Computed values

Formula & Space group & System & Theory & Remark & Result \\
\hline
LaPtAuSi$_{2}$ & - & (100)-oriented film, ca. 11 Å thick, in the ordered crystal's own setting & PBEsol & - & lattice constant a 4.312 Å; lattice constant b 9.936 Å; mean distance to the nearest neighbour 2.594 Å; height between the outermost atoms 8.787 Å \\
cubic TiTaMoCo & No. 216 & - & SevenNet-0 (machine-learned potential) & - & bulk modulus 217 GPa \\
trigonal Mg$_{2}$HgZnTe$_{4}$ & No. 156 & neutral Mg vacancy defect (site 2 of 2), 32-site supercell, all Δμ = 0 relative to the elemental phases & SevenNet-l3i5 (machine-learned potential) & - & formation energy 2.27 eV \\
Au7Ag5 & C2/m & - & PBEsol & - & volume 16.8 Å³/atom \\
monoclinic Mg$_{2}$Zn$_{8}$Se$_{2}$Te$_{5}$S$_{3}$ & No. 6 & - & HSE06 & - & hole mass (harmonic mean over directions) 0.342 m_e \\
monoclinic CuSnBiTe$_{3}$(100) & No. 11 & 9.0 Å thick & vdW-DF2 & doubtful & work function 4.33 eV \\
monoclinic Co$_{2}$TeO$_{3}$Cl$_{2}$ & No. 11 & 2D sheet, layer count 1 & r²SCAN+rVV10 & - & cleavage energy 0.76 J/m2 \\
orthorhombic Mg$_{5}$Rh$_{6}$Sn(010) & No. 65 & 19.7 Å thick & rev-vdW-DF2 & doubtful & density of states within about 0.2 eV of the Fermi level 0.499 states/eV per atom \\